Task: estimate the harmonic transition-state theory on optB88-vdW//rev-vdW-DF2 result for the reaction Cu(acac)2* → Cu(CH3C(O)CHC(CH2)O)(acac)* + H* on Al-terminated θ-CuAl2(001) precovered with 1.1 acac per nm² (1.83 nm² cell, acac: acetylacetonate) (remark: the same calculation in rev-vdW-DF2 missed its lab check on clean surfaces' barriers; may be too fast, as any rise to the separated fragments isn't counted).
Answer: log₁₀ of the reaction probability per gas-surface collision at 300 °C, without blocking by the layer 0.0

Task: estimate the harmonic transition-state theory on RPBE//rev-vdW-DF2 result for the reaction Mo(CH2CHCH2)Cp(CO)2* → Mo(CH2CHCH2)Cp(CO)* + CO* on Mo(110) precovered with 11.4 H per nm² (1.75 nm² cell) (remark: no saddle, as the path falls straight to the products; may be too fast, as any rise to the separated fragments isn't counted).
Answer: log₁₀ of the reaction probability per gas-surface collision at 300 °C, without blocking by the layer -4.6

Task: estimate the harmonic transition-state theory on r2SCAN+rVV10//rev-vdW-DF2 result for the reaction TiCpCl3* → Ti(cyclo[CCHCHCHCH])Cl3* + H* on Si-terminated C54-TiSi2(111) precovered with 8.8 Cl per nm² (1.36 nm² cell) (remark: the same calculation in rev-vdW-DF2 missed its lab check on clean surfaces' barriers; the barrier may be too high, as the path starts above the reactants' lowest state; the surface itself rearranges; counts from the reactant's rearranged layer; the top may be too high, as its layer is in a higher form than the reactant's; the search may have missed a lower arrangement of the layer; may include a further rebuilding of the surface; may be too fast, as any rise to the separated fragments isn't counted).
Answer: log₁₀ of the reaction probability per gas-surface collision at 300 °C, without blocking by the layer -22.6

Task: estimate the harmonic transition-state theory on RPBE//rev-vdW-DF2 result for the reaction HF* → F* + H* on Si-terminated tetragonal MoSi2(112) precovered with 14.5 F per nm² (1.24 nm² cell) (remark: the layer has a lower arrangement that the search missed; the surface itself rearranges; the layer rearranges into a higher form than its reference, and a lower one may exist; may include a further rebuilding of the surface).
Answer: log₁₀ of the reaction probability per gas-surface collision at 300 °C, without blocking by the layer -13.0

Q: What does harmonic transition-state theory on optB88-vdW//rev-vdW-DF2 give for the reaction Rh(cod)(Cp)* → Rh(cod)* + (Cp)* on Rh(111) precovered with 10.2 H per nm² (1.57 nm² cell, cod: 1,5-cyclooctadiene) (remark: the same calculation in rev-vdW-DF2 missed its lab check on clean surfaces' barriers; any barrier to entering the layer is left out; the saddle is mainly another motion than the bond's breaking; may be too fast, as any rise to the separated fragments isn't counted)?
A: The log₁₀ of the reaction probability per gas-surface collision at 300 °C, without blocking by the layer is -0.1.

Q: What does harmonic transition-state theory on optB88-vdW//rev-vdW-DF2 give for the dissociation of adsorbed N2H4 into adsorbed NH2NH and H on F-precovered Ir(111) (7.8 F atoms per nm²) (1.03 nm² cell) (remark: the same calculation in rev-vdW-DF2 missed its lab check on clean surfaces' barriers; the barrier may be too high, as the path starts above the reactants' lowest state; any barrier to entering the layer is left out)?
A: The log₁₀ of the reaction probability per gas-surface collision at 300 °C, without blocking by the layer is 0.0.

Task: estimate the harmonic transition-state theory on rev-vdW-DF2 result for the reaction O2* → 2 O* on Ru(0001) precovered with 2.9 C2H5 per nm² (1.02 nm² cell) (remark: this method missed its lab check on clean surfaces' barriers; the layer rearranges into a higher form than its reference, and a lower one may exist; the search may have missed a lower arrangement of the layer; any barrier to entering the layer is left out; no saddle, as the path falls straight to the products).
Answer: log₁₀ of the reaction probability per gas-surface collision at 300 °C, without blocking by the layer 0.0

Task: estimate the harmonic transition-state theory on optB88-vdW//rev-vdW-DF2 result for the reaction AlH2(Cp)* → AlH2* + (Cp)* on Al/Ir-terminated IrAl(110) (remark: the same calculation in rev-vdW-DF2 missed its lab check on barriers; the barrier may be far too high, as the path may not begin at the reactant's lowest pose).
Answer: reactive sticking coefficient at 300 °C (log10) 0.0

Q: What does harmonic transition-state theory on RPBE//rev-vdW-DF2 give for the reaction AlH3(N(CH3)3)* → AlH3* + N(CH3)3* on Al/Ni-terminated NiAl(110) precovered with 8.5 CO per nm² (0.94 nm² cell) (remark: only an estimate, as no saddle converged; may be too fast, as any rise to the separated fragments isn't counted)?
A: The log₁₀ of the reaction probability per gas-surface collision at 300 °C, without blocking by the layer is -17.3.

Task: estimate the harmonic transition-state theory on RPBE//rev-vdW-DF2 result for the reaction Co(CO)3(NO)* → Co(CO)3* + NO* on Co/Si-terminated CoSi(100) precovered with 6.8 Cl per nm² (1.17 nm² cell) (remark: the surface itself rearranges; the layer rearranges into a higher form than its reference, and a lower one may exist; may be too fast, as any rise to the separated fragments isn't counted).
Answer: log₁₀ of the reaction probability per gas-surface collision at 300 °C, without blocking by the layer -29.7

Q: What does harmonic transition-state theory on r2SCAN+rVV10//rev-vdW-DF2 give for the reaction NbH3Cp2* → NbH2Cp2* + H* on Si-terminated NbSi2(10-12) precovered with 4.9 I per nm² (2.05 nm² cell) (remark: the same calculation in rev-vdW-DF2 missed its lab check on clean surfaces' barriers; the barrier may be far too high, as the path may not begin at the reactant's lowest pose; the layer rearranges into a higher form than its reference, and a lower one may exist; may be too fast, as any rise to the separated fragments isn't counted)?
A: The log₁₀ of the reaction probability per gas-surface collision at 300 °C, without blocking by the layer is -14.4.

Task: estimate the harmonic transition-state theory on r2SCAN+rVV10//rev-vdW-DF2 result for the reaction Ni(Me-amd)2* → Ni(Me-amd)* + Me-amd* on Ni-terminated δ-Ni2Si(100) (axes b < a < c) precovered with 6.4 CH3 per nm² (1.57 nm² cell, Me-amd: N,N'-dimethylacetamidinate) (remark: the same calculation in rev-vdW-DF2 missed its lab check on clean surfaces' barriers; the barrier may be too high, as the path starts above the reactants' lowest state; the saddle has no imaginary mode on a rigid slab; the surface itself rearranges; the layer rearranges into a higher form than its reference, and a lower one may exist; DFT didn't follow the whole path; the saddle is mainly another motion than the bond's breaking; may be too fast, as any rise to the separated fragments isn't counted).
Answer: log₁₀ of the reaction probability per gas-surface collision at 300 °C, without blocking by the layer -0.8